{"formula": "CrNi2Pt8", "sg": "C2/m", "xc": "r2SCAN meta-GGA", "bulk resistivity times mean free path along the axis where the product is largest [×10⁻¹⁶ Ω m²]": 13.5, "current spin polarization [%]": -30}
{"formula": "CaMgPtGa2", "sg": "Imm2", "xc": "r2SCAN meta-GGA", "bulk resistivity times mean free path along the axis where the product is largest [×10⁻¹⁶ Ω m²]": 12.4}
{"formula": "Sc3SiN", "sg": "P4/mbm", "xc": "r2SCAN meta-GGA", "bulk resistivity times mean free path along the axis where the product is largest [×10⁻¹⁶ Ω m²]": 19.3, "current spin polarization [%]": -9}
{"formula": "Cu7Ag", "sg": "C2/m", "xc": "r2SCAN meta-GGA", "bulk resistivity times mean free path along the axis where the product is largest [×10⁻¹⁶ Ω m²]": 7.70}
{"formula": "GdOs2GeSi", "sg": "I4mm", "xc": "r2SCAN meta-GGA", "bulk resistivity times mean free path along the axis where the product is largest [×10⁻¹⁶ Ω m²]": 15.5, "current spin polarization [%]": 17}
{"formula": "La8Ir3", "sg": "R-3", "xc": "r2SCAN meta-GGA", "bulk resistivity times mean free path along the axis where the product is largest [×10⁻¹⁶ Ω m²]": 32.8}
{"formula": "Hf4CNS2", "sg": "P-3m1", "xc": "r2SCAN meta-GGA", "bulk resistivity times mean free path along the axis where the product is largest [×10⁻¹⁶ Ω m²]": 29.0}
{"formula": "Zr2Co3Al", "sg": "P63/mmc", "xc": "r2SCAN meta-GGA", "bulk resistivity times mean free path along the axis where the product is largest [×10⁻¹⁶ Ω m²]": 16.2, "current spin polarization [%]": 15}
{"formula": "ZrNiPdAl", "sg": "P-3m1", "xc": "r2SCAN meta-GGA", "bulk resistivity times mean free path along the axis where the product is largest [×10⁻¹⁶ Ω m²]": 17.2}
{"formula": "Ca3Al5", "sg": "P63/mmc", "xc": "r2SCAN meta-GGA", "bulk resistivity times mean free path along the axis where the product is largest [×10⁻¹⁶ Ω m²]": 26.0}
{"formula": "Zr3Ir5", "sg": "Cmmm", "xc": "r2SCAN meta-GGA", "bulk resistivity times mean free path along the axis where the product is largest [×10⁻¹⁶ Ω m²]": 17.8}
{"formula": "Sc12NbC7", "sg": "R-3", "xc": "r2SCAN meta-GGA", "bulk resistivity times mean free path along the axis where the product is largest [×10⁻¹⁶ Ω m²]": 40.3}